| Formula | Symmetry | System | Method | a [angstrom] | c [angstrom] | Average of the 3 shortest interatomic distances from the doping site [angstrom] | Atomic volume change ΔΩ/Ω_0 [%] |
|---|---|---|---|---|---|---|---|
| CuNi2TeO6 | No. 146 | point defect Bi_Cu, 1 in every 4 substituted | r²SCAN | 5.196 | 14.26 | 2.230 | 6.449 |